DFT results

Crystal	Space group	Case	Functional	Remark	Result	observed
lithium cadmium borate(110) surface	P-1, #2	13.1 Å film	hybrid DFT (HSE06)	-	nearest-neighbor distance averaged over all atoms 1.584 Å; film thickness t from the outermost nuclear positions 11.85 Å; minimum nearest-neighbour distance 1.354 Å	-
germanium carbide	P2/m, #10	-	r2SCAN+D3(BJ)	-	volume 14.9 A^3/atom	-
CaCl2O2Pb2	C2/m, #12	sheet, 1 layer	r2SCAN+rVV10	-	ionization potential 6.41 eV	-
Al2O3	P21/c	(001) surface, 5.0 Å film	HSE12s	-	calculated band gap E_g 5.89 eV	bulk Al2O3 (phase not stated): band gap 9.0 eV (approximate)
C3Nb4TaV	P1, #1	neutral missing vanadium atom (Va_V), 36-atom cell, from the pure elements	hybrid DFT (HSE06)	doubtful: it includes the strain energy of another functional's geometry	defect formation energy 5.00 eV	-
cotunnite HfO2	Pnma	(010) surface, 8.2 Å film	HISS+SOC	doubtful: it includes the strain energy of another functional's geometry	surface energy per unit area 1.53 J m-2	-
Ga2PdPt3Y2	P3m1, #156	neutral missing yttrium atom (VY) (next to 6 Ga, 1 Pd and 7 Pt), 32-atom cell	hybrid DFT (HSE06)	-	electronic density of states near the Fermi level (within about 0.4 eV) 0.398 states/eV per atom	-
Ag2Cu5(100) surface	I4/mmm, #139	5.5 Å film	BLYP	-	electronic density of states near the Fermi level (within about 0.2 eV) 0.298 states/eV per atom	-
Ca2N3Nb	Cmc2_1, #36	neutral interstitial hydrogen (H_i), 36-atom cell, from the pure elements	DFT (PBEsol)	-	defect formation energy 1.19 eV	-
M-type LuTaO4	C2/c	Ru substituting for Lu, 1 in 4	hybrid DFT (HSE06)	-	ΔE_sub 9.07 eV	-
Co2Ni7PtPd2	I4mm	-	DFT (r2SCAN)	-	theoretical density 10.96 g/cm^3; nearest-neighbor distance averaged over all atoms 2.514 Å; lattice parameter a 3.633 Å; lattice parameter c 21.50 Å; mean separation ⟨d⟩ between platinum and its 12 closest neighbors 2.568 Å; mean separation ⟨d⟩ between nickel and its 12 closest neighbors 2.549 Å	-
KCuS	P63/mmc	Ba substituting for K, 1 in 8	PBEsol+D3(BJ)	doubtful: it includes the strain energy of another functional's geometry	ΔE_sub -0.18 eV	-
Pt5Ti(100) surface	Cmmm, #65	9.7 Å film	PET-MAD-S 1.6 (machine-learned potential)	-	surface energy per unit area 2.38 J m-2	-
CaO4Ti2	Cmcm, #63	titanium-site vanadium, 1 in 12	DFT (r2SCAN)	doubtful: the cells may be in different spin or electronic states, so their differences needn't come from the stated change	electronic density of states near the Fermi level (within about 0.4 eV) 0.337 states/eV per atom	-
LaZnAsN	P63mc	(11-20) surface, 4.0 Å film	hybrid DFT (HSE06)	-	work function φ 4.26 eV	-
TaW3SSe7	Cm	-	optB88-vdW	doubtful: it includes the strain energy of another functional's geometry	enthalpy of formation -0.62 eV/atom	-
Hf3TiSe8	P2/m	sheet, 2 layers	r2SCAN+D3(BJ)	-	cleavage energy 0.37 J m-2	-
Ni2Ta3(110) surface	I4/mmm, #139	4.5 Å film	DFT-LDA	-	work function φ 4.80 eV	-
IrNiO4	P2/c	(001) surface, 5.0 Å film	DFT (r2SCAN)	-	nearest-neighbor distance averaged over all atoms 1.851 Å; film thickness t from the outermost nuclear positions 4.038 Å; minimum nearest-neighbour distance 1.804 Å	-
GaRhSr(101) surface	P4/nmm, #129	3.7 Å film	DFT (PBEsol)	-	calculated band gap E_g 0.00 eV	-
CaFeSn3	I4mm, #107	-	AM05	-	electronic density of states near the Fermi level (within about 0.4 eV) 0.711 states/eV per atom; spin polarization ratio near the Fermi energy -37.19 %; largest atomic spin magnetic moment 1.442 Bohr magnetons	-
Ag3S3SeV	R3m, #160	neutral missing silver atom (Va_Ag), 32-atom cell	DFT (PBEsol)	-	calculated largest spacing between adjacent energy levels near the Fermi level 0.623 eV; calculated electronic gap between occupied and empty levels 0.000 eV	-
2H-tin(IV) sulfide	-	Re at the Sn position, 1 out of 9	optB86b-vdW	doubtful: the moment doesn't fit the electron count, so bands are partly filled on this k-mesh	net magnetic moment of the simulation cell (spin only) 2.395 Bohr magnetons; largest atomic spin magnetic moment 1.444 Bohr magnetons	-
Cd2La2O2PSb	P4mm, #99	neutral cadmium-on-antimony antisite (CdSb), 32-atom cell, from the pure elements	DFT (r2SCAN)	doubtful	defect formation energy 1.87 eV	-